Simulation summary

DFT-HSE06 gives B replacing Si (B_Si) in low quartz (SiO2) (charge 0, spin 1/2, about C1 symmetry, nucleus: O with 2 Si at 1.60 to 1.62 Å, 2.59 Å from the atom with the most spin) a smallest-magnitude principal value of the ¹⁷O hyperfine tensor of 5.84 MHz, an intermediate-magnitude principal value of the ¹⁷O hyperfine tensor of 5.88 MHz, a principal component of A(¹⁷O) with the largest absolute value of -20.0 MHz and a core spin-polarisation contribution to A_iso(¹⁷O) of 6.90 MHz.
DFT-HSE06 predicts that a defect pair of N replacing O and a missing O atom (N_O–v_O) in baddeleyite-type HfO2 (charge 0, spin 1/2, on the O site with 4 Hf at a mean 2.20 Å and the O site with 3 Hf at a mean 2.08 Å, about C1 symmetry, nucleus: O with 3 Hf at 2.05 to 2.12 Å, 3.62 Å from the atom with the most spin) has a smallest-magnitude principal value of the ¹⁷O hyperfine tensor of -7.88 MHz, an intermediate-magnitude principal value of the ¹⁷O hyperfine tensor of -8.07 MHz, a principal component of A(¹⁷O) with the largest absolute value of -17.1 MHz and a core spin-polarisation contribution to A_iso(¹⁷O) of 2.21 MHz.
DFT-HSE06 predicts that Cu replacing Hf (Cu_Hf) in ordered Hf0.5Zr0.5O2 [Pc, #7] (polar orthorhombic phase, Hf and Zr in alternate (001) planes, charge 0, spin 3/2, about C1 symmetry, nucleus: O with 1 Cu at 1.98 Å, 1 Hf at 2.12 Å and 2 Zr at 2.14 to 2.27 Å, 1.98 Å from the atom with the most spin) (remark: a lower, rearranged state exists) has a smallest-magnitude principal value of the ¹⁷O hyperfine tensor of -7.62 MHz, an intermediate-magnitude principal value of the ¹⁷O hyperfine tensor of -7.91 MHz, a principal component of A(¹⁷O) with the largest absolute value of -41.6 MHz and a core spin-polarisation contribution to A_iso(¹⁷O) of 9.21 MHz.
DFT-HSE06 gives a defect pair of Ge replacing Al and a missing O atom (Ge_Al–v_O) in corundum (Al2O3) (charge -2, spin 1/2, about C1 symmetry, nucleus: O with 3 Al at 1.76 to 1.83 Å, 2.64 Å from the atom with the most spin) a smallest-magnitude principal value of the ¹⁷O hyperfine tensor of -47.3 MHz, an intermediate-magnitude principal value of the ¹⁷O hyperfine tensor of -47.4 MHz, a principal component of A(¹⁷O) with the largest absolute value of -71.2 MHz and a core spin-polarisation contribution to A_iso(¹⁷O) of 5.61 MHz.
DFT-HSE06 predicts that a defect pair of an interstitial H atom and an interstitial H atom (H_i–H_i) in rutile TiO2 [P4_2/mnm, #136] (charge 0, spin 1, about C1 symmetry, nucleus: O with 3 Ti at 1.89 to 2.04 Å and 1 H at 2.02 Å, 5.73 Å from the atom with the most spin) has a smallest-magnitude principal value of the ¹⁷O hyperfine tensor of 0.16 MHz, an intermediate-magnitude principal value of the ¹⁷O hyperfine tensor of 3.76 MHz, a principal component of A(¹⁷O) with the largest absolute value of 4.87 MHz and a core spin-polarisation contribution to A_iso(¹⁷O) of -0.60 MHz.
DFT-HSE06 predicts that a vacancy of Ga next to a vacancy of O in InGaZnO4 [P2/m] (Ga and Zn ordered in rows, charge 0, spin 1/2, on the O site with 2 Ga and 2 Zn at a mean 1.99 Å, about C1 symmetry, nucleus: O with 2 Ga at 1.88 to 2.17 Å and 2 Zn at 1.99 to 2.00 Å, 2.55 Å from the atom with the most spin) has a smallest-magnitude principal value of the ¹⁷O hyperfine tensor of -8.78 MHz, an intermediate-magnitude principal value of the ¹⁷O hyperfine tensor of -8.92 MHz, a principal component of A(¹⁷O) with the largest absolute value of -49.2 MHz and a core spin-polarisation contribution to A_iso(¹⁷O) of 11.1 MHz.
DFT-HSE06 predicts that As on Zr's site in monoclinic ZrO2 [P21/c] (charge 0, spin 1/2, about C1 symmetry, nucleus: O with 1 As at 1.79 Å and 2 Zr at 2.14 to 2.16 Å, 1.79 Å from the atom with the most spin) (remark: this charge is never the stable one) has a smallest-magnitude principal value of the ¹⁷O hyperfine tensor of 6.00 MHz, an intermediate-magnitude principal value of the ¹⁷O hyperfine tensor of 6.52 MHz, a principal component of A(¹⁷O) with the largest absolute value of -14.8 MHz and a core spin-polarisation contribution to A_iso(¹⁷O) of 5.27 MHz.
DFT-HSE06 predicts that Co replacing Zn (Co_Zn) in zincite (ZnO) (charge +1, spin 2, about Cs symmetry, nucleus: O with 1 Co at 1.86 Å and 3 Zn at 2.02 to 2.06 Å, 1.86 Å from the atom with the most spin) has a smallest-magnitude principal value of the ¹⁷O hyperfine tensor of -9.17 MHz, an intermediate-magnitude principal value of the ¹⁷O hyperfine tensor of -12.8 MHz, a principal component of A(¹⁷O) with the largest absolute value of -21.6 MHz and a core spin-polarisation contribution to A_iso(¹⁷O) of 7.11 MHz.
DFT-HSE06 gives Ni replacing Ga (Ni_Ga) in monoclinic Ga2O3 (charge 0, spin 1/2, on the Ga site with 6 O at a mean 2.00 Å, about C1 symmetry, nucleus: O with 2 Ga at 1.85 to 1.96 Å and 1 Ni at 1.91 Å, 1.91 Å from the atom with the most spin) a smallest-magnitude principal value of the ¹⁷O hyperfine tensor of -12.4 MHz, an intermediate-magnitude principal value of the ¹⁷O hyperfine tensor of -16.7 MHz, a principal component of A(¹⁷O) with the largest absolute value of -17.0 MHz and a core spin-polarisation contribution to A_iso(¹⁷O) of -2.41 MHz.